{"compound": "low-density a-InGaZnO4 (ρ = 4.75 g/cm³)", "system": "O atom (neighbours Zn at 2.02 Å (which has 3 O), Zn at 2.08 Å (3 O), In at 2.16 Å (5 O), In at 2.16 Å (5 O); 2.65 Å from the defect) at an O vacancy holding two H (charge +1; as two H on metals; the missing O was bonded to 1 In and 3 Zn; nearest metals Zn at 1.8 Å, In at 2.0 Å, Zn at 2.1 Å, Zn at 3.0 Å and Zn at 3.1 Å)", "method": "LAK on r²SCAN geometries", "remark": "a learned potential made the glass; the structure isn't a minimum in HSE06; this form is never the stable one in HSE06", "oxygen-17 isotropic hyperfine coupling (HFC) [MHz]": -4.2, "smallest-magnitude principal value of the ¹⁷O hyperfine tensor [MHz]": 1.1, "oxygen-17 principal hyperfine parameter A of intermediate magnitude [MHz]": 1.3, "¹⁷O hyperfine principal value (largest in magnitude) [MHz]": -15.0}
{"compound": "amorphous Ga-Zn oxide (Ga:Zn = 1:1)", "system": "O atom (neighbours Ga at 1.89 Å (which has 4 O), Zn at 2.02 Å (3 O), Ga at 2.04 Å (4 O), Zn at 2.19 Å (4 O); 2.15 Å from the defect) at an O vacancy (charge +1; the missing O was bonded to 1 Ga and 2 Zn; nearest metals Ga at 1.6 Å, Zn at 1.9 Å, Zn at 1.9 Å, Zn at 3.4 Å and Zn at 3.5 Å)", "method": "HSE06 on r²SCAN geometries", "remark": "not checked against measurements; a learned potential made the glass; this form is never the stable one in HSE06", "oxygen-17 isotropic hyperfine coupling (HFC) [MHz]": -79.1, "smallest-magnitude principal value of the ¹⁷O hyperfine tensor [MHz]": -70.0, "oxygen-17 principal hyperfine parameter A of intermediate magnitude [MHz]": -70.3, "¹⁷O hyperfine principal value (largest in magnitude) [MHz]": -96.9}
{"compound": "amorphous Ga2O3", "system": "O atom (neighbours Ga at 1.83 Å (which has 4 O), Ga at 1.84 Å (4 O), Ga at 1.90 Å (3 O); 2.99 Å from the defect) at an O vacancy holding one H (charge 0; as H on metal; the missing O was bonded to 4 Ga; nearest metals Ga at 1.6 Å, Ga at 2.0 Å, Ga at 2.2 Å, Ga at 2.2 Å and Ga at 3.3 Å)", "method": "HSE06 on r²SCAN geometries", "remark": "not checked against measurements; a learned potential made the glass; it may ionize in a larger cell; this form is never the stable one in HSE06", "oxygen-17 isotropic hyperfine coupling (HFC) [MHz]": -105, "smallest-magnitude principal value of the ¹⁷O hyperfine tensor [MHz]": -96.0, "oxygen-17 principal hyperfine parameter A of intermediate magnitude [MHz]": -97.0, "¹⁷O hyperfine principal value (largest in magnitude) [MHz]": -123}
{"compound": "amorphous In-Ga-Zn oxide (In:Ga:Zn = 1:2:1)", "system": "O atom (neighbours Ga at 1.83 Å (which has 3 O), Zn at 1.99 Å (4 O), In at 2.12 Å (5 O); 2.9 Å from the defect) at an O vacancy holding one H (charge 0; as H on metal; the missing O was bonded to 1 In, 2 Ga and 1 Zn; nearest metals Ga at 1.7 Å, In at 1.8 Å, Ga at 2.1 Å, Zn at 2.6 Å and Zn at 3.6 Å)", "method": "DFT (r2SCAN)", "remark": "not checked against measurements; a learned potential made the glass; this form is never the stable one in HSE06", "oxygen-17 isotropic hyperfine coupling (HFC) [MHz]": -37.5, "smallest-magnitude principal value of the ¹⁷O hyperfine tensor [MHz]": -25.9, "oxygen-17 principal hyperfine parameter A of intermediate magnitude [MHz]": -26.4, "¹⁷O hyperfine principal value (largest in magnitude) [MHz]": -60.3}
{"compound": "amorphous In-Ga-Zn oxide (In:Ga:Zn = 3:2:1)", "system": "O atom (neighbours Ga at 1.86 Å (which has 3 O), Ga at 2.08 Å (6 O), In at 2.16 Å (4 O), In at 2.32 Å (6 O); 3.22 Å from the defect) at an O vacancy holding one H (charge 0; as H on metal; the missing O was bonded to 1 In, 2 Ga and 1 Zn; nearest metals In at 1.8 Å, Ga at 2.0 Å, Zn at 2.2 Å, Ga at 2.5 Å and Ga at 3.5 Å)", "method": "HSE06 on r²SCAN geometries", "remark": "not checked against measurements; a learned potential made the glass; it may ionize in a larger cell; this form is never the stable one in HSE06", "oxygen-17 isotropic hyperfine coupling (HFC) [MHz]": -47.2, "smallest-magnitude principal value of the ¹⁷O hyperfine tensor [MHz]": -36.4, "oxygen-17 principal hyperfine parameter A of intermediate magnitude [MHz]": -36.8, "¹⁷O hyperfine principal value (largest in magnitude) [MHz]": -68.2}
{"compound": "amorphous In-Ga-Zn oxide (In:Ga:Zn = 1:3:6)", "system": "O atom (neighbours Ga at 1.90 Å (which has 3 O), Ga at 1.91 Å (4 O), Zn at 2.03 Å (4 O), Zn at 2.36 Å (4 O); 2.59 Å from the defect) at an O vacancy (charge +1; the missing O was bonded to 2 Ga and 1 Zn; nearest metals Ga at 1.7 Å, Ga at 1.7 Å, Zn at 2.0 Å, Zn at 3.1 Å and Zn at 3.5 Å)", "method": "DFT (r2SCAN)", "remark": "not checked against measurements; a learned potential made the glass; this form is never the stable one in HSE06", "oxygen-17 isotropic hyperfine coupling (HFC) [MHz]": -82.0, "smallest-magnitude principal value of the ¹⁷O hyperfine tensor [MHz]": -74.0, "oxygen-17 principal hyperfine parameter A of intermediate magnitude [MHz]": -74.0, "¹⁷O hyperfine principal value (largest in magnitude) [MHz]": -98.0}
{"compound": "amorphous In-Ga-Zn-O (In:Ga:Zn = 1:1:2)", "system": "O atom (neighbours Zn at 1.84 Å (which has 3 O), Zn at 1.97 Å (4 O), Zn at 1.98 Å (5 O); 3.31 Å from the defect) at an O vacancy (charge +1; the missing O was bonded to 2 In and 2 Zn; nearest metals Zn at 2.0 Å, In at 2.1 Å, In at 2.3 Å, Zn at 2.4 Å and In at 3.2 Å)", "method": "LAK on r²SCAN geometries", "remark": "not checked against measurements; a learned potential made the glass; this form is never the stable one in HSE06", "oxygen-17 isotropic hyperfine coupling (HFC) [MHz]": -29.8, "smallest-magnitude principal value of the ¹⁷O hyperfine tensor [MHz]": -19.8, "oxygen-17 principal hyperfine parameter A of intermediate magnitude [MHz]": -20.2, "¹⁷O hyperfine principal value (largest in magnitude) [MHz]": -49.5}
{"compound": "amorphous indium-gallium oxide (1:5 In:Ga)", "system": "O atom (neighbours Ga at 1.86 Å (which has 3 O), Ga at 1.90 Å (4 O), Ga at 1.92 Å (4 O); 2.14 Å from the defect) at an O vacancy (charge +1; the missing O was bonded to 1 In and 2 Ga; nearest metals Ga at 1.7 Å, In at 1.9 Å, Ga at 2.3 Å, Ga at 3.2 Å and Ga at 3.4 Å)", "method": "DFT (r2SCAN)", "remark": "not checked against measurements; a learned potential made the glass; this form is never the stable one in HSE06", "oxygen-17 isotropic hyperfine coupling (HFC) [MHz]": -70.1, "smallest-magnitude principal value of the ¹⁷O hyperfine tensor [MHz]": -58.0, "oxygen-17 principal hyperfine parameter A of intermediate magnitude [MHz]": -58.4, "¹⁷O hyperfine principal value (largest in magnitude) [MHz]": -93.7}
{"compound": "amorphous In-Ga-Zn-O (In:Ga:Zn = 1:3:2)", "system": "O atom (neighbours Ga at 1.85 Å (which has 4 O), Ga at 1.85 Å (3 O), Zn at 1.98 Å (4 O); 2.8 Å from the defect) at an O vacancy holding one H (charge 0; as H on metal; the missing O was bonded to 2 Ga and 1 Zn; nearest metals Ga at 1.7 Å, Zn at 2.0 Å, Ga at 2.8 Å, Ga at 3.3 Å and Ga at 3.3 Å)", "method": "LAK on r²SCAN geometries", "remark": "not checked against measurements; a learned potential made the glass; it may ionize in a larger cell; this form is never the stable one in HSE06", "oxygen-17 isotropic hyperfine coupling (HFC) [MHz]": -81.0, "smallest-magnitude principal value of the ¹⁷O hyperfine tensor [MHz]": -69.0, "oxygen-17 principal hyperfine parameter A of intermediate magnitude [MHz]": -69.0, "¹⁷O hyperfine principal value (largest in magnitude) [MHz]": -105}
{"compound": "amorphous indium-gallium oxide (3:1 In:Ga)", "system": "O atom (neighbours Ga at 1.81 Å (which has 3 O), Ga at 1.90 Å (5 O), In at 2.28 Å (6 O); 2.92 Å from the defect) at an O vacancy (charge +1; the missing O was bonded to 2 In and 1 Ga; nearest metals Ga at 2.0 Å, In at 2.3 Å, In at 2.4 Å, Ga at 2.9 Å and In at 3.5 Å)", "method": "HSE06 on r²SCAN geometries", "remark": "not checked against measurements; a learned potential made the glass; it may ionize in a larger cell; this form is never the stable one in HSE06", "oxygen-17 isotropic hyperfine coupling (HFC) [MHz]": -41.8, "smallest-magnitude principal value of the ¹⁷O hyperfine tensor [MHz]": -35.6, "oxygen-17 principal hyperfine parameter A of intermediate magnitude [MHz]": -35.9, "¹⁷O hyperfine principal value (largest in magnitude) [MHz]": -53.9}
{"compound": "amorphous In-Ga-Zn-O (In:Ga:Zn = 2:1:1)", "system": "O atom (neighbours Zn at 1.90 Å (which has 3 O), In at 2.10 Å (4 O), Ga at 2.16 Å (4 O), In at 2.37 Å (6 O); 2.61 Å from the defect) at an O vacancy (charge +1; the missing O was bonded to 1 In, 1 Ga and 1 Zn; nearest metals Ga at 1.8 Å, In at 2.3 Å, Zn at 2.6 Å, Ga at 3.4 Å and Zn at 3.5 Å)", "method": "HSE06 on r²SCAN geometries", "remark": "not checked against measurements; a learned potential made the glass; it may ionize in a larger cell; this form is never the stable one in HSE06", "oxygen-17 isotropic hyperfine coupling (HFC) [MHz]": -130, "smallest-magnitude principal value of the ¹⁷O hyperfine tensor [MHz]": -112, "oxygen-17 principal hyperfine parameter A of intermediate magnitude [MHz]": -113, "¹⁷O hyperfine principal value (largest in magnitude) [MHz]": -164}
{"compound": "amorphous In-Ga-Zn oxide (In:Ga:Zn = 2:1:2)", "system": "O atom (neighbours Ga at 1.85 Å (which has 3 O), Ga at 1.88 Å (5 O), Zn at 2.11 Å (4 O), Zn at 2.14 Å (5 O); 3.43 Å from the defect) at an O vacancy (charge +1; the missing O was bonded to 1 In, 1 Ga and 1 Zn; nearest metals Ga at 1.9 Å, Zn at 2.1 Å, Zn at 2.6 Å, In at 3.0 Å and Ga at 3.7 Å)", "method": "LAK on r²SCAN geometries", "remark": "not checked against measurements; a learned potential made the glass; this form is never the stable one in HSE06", "oxygen-17 isotropic hyperfine coupling (HFC) [MHz]": -34.5, "smallest-magnitude principal value of the ¹⁷O hyperfine tensor [MHz]": -23.1, "oxygen-17 principal hyperfine parameter A of intermediate magnitude [MHz]": -23.5, "¹⁷O hyperfine principal value (largest in magnitude) [MHz]": -56.9}
{"compound": "amorphous Ga-Zn oxide (Ga:Zn = 2:1)", "system": "O atom (neighbours Ga at 1.81 Å (which has 4 O), Ga at 1.87 Å (5 O), Zn at 2.13 Å (4 O); 2.39 Å from the defect) at interstitial H (charge 0; as H on metal; nearest metals Zn at 1.8 Å, Zn at 1.9 Å, Zn at 2.8 Å, Zn at 3.1 Å and Ga at 3.3 Å)", "method": "LAK on r²SCAN geometries", "remark": "a learned potential made the glass; this form is never the stable one in HSE06", "oxygen-17 isotropic hyperfine coupling (HFC) [MHz]": -39.4, "smallest-magnitude principal value of the ¹⁷O hyperfine tensor [MHz]": -29.7, "oxygen-17 principal hyperfine parameter A of intermediate magnitude [MHz]": -30.0, "¹⁷O hyperfine principal value (largest in magnitude) [MHz]": -58.4}
{"compound": "amorphous In-Ga-Zn-O (In:Ga:Zn = 4:2:3)", "system": "O atom (neighbours Zn at 1.90 Å (which has 4 O), In at 2.12 Å (5 O), In at 2.15 Å (5 O); 2.33 Å from the defect) at interstitial H (charge 0; as H on metal; nearest metals Zn at 1.7 Å, In at 2.4 Å, Zn at 3.0 Å, In at 3.2 Å and Zn at 3.2 Å)", "method": "DFT (r2SCAN)", "remark": "a learned potential made the glass; the structure isn't a minimum in HSE06; this form is never the stable one in HSE06", "oxygen-17 isotropic hyperfine coupling (HFC) [MHz]": -52.0, "smallest-magnitude principal value of the ¹⁷O hyperfine tensor [MHz]": -26.0, "oxygen-17 principal hyperfine parameter A of intermediate magnitude [MHz]": -26.0, "¹⁷O hyperfine principal value (largest in magnitude) [MHz]": -103}
{"compound": "amorphous gallium-zinc oxide (5:1 Ga:Zn)", "system": "O atom (neighbours Ga at 1.87 Å (which has 4 O), Ga at 1.90 Å (3 O), Zn at 2.05 Å (4 O), Zn at 2.23 Å (5 O); 3.41 Å from the defect) at an O vacancy (charge +1; the missing O was bonded to 3 Ga; nearest metals Ga at 2.0 Å, Ga at 2.4 Å, Ga at 2.5 Å, Ga at 3.1 Å and Zn at 3.5 Å)", "method": "HSE06 on r²SCAN geometries", "remark": "not checked against measurements; a learned potential made the glass; this form is never the stable one in HSE06", "oxygen-17 isotropic hyperfine coupling (HFC) [MHz]": -89.0, "smallest-magnitude principal value of the ¹⁷O hyperfine tensor [MHz]": -78.0, "oxygen-17 principal hyperfine parameter A of intermediate magnitude [MHz]": -78.0, "¹⁷O hyperfine principal value (largest in magnitude) [MHz]": -110}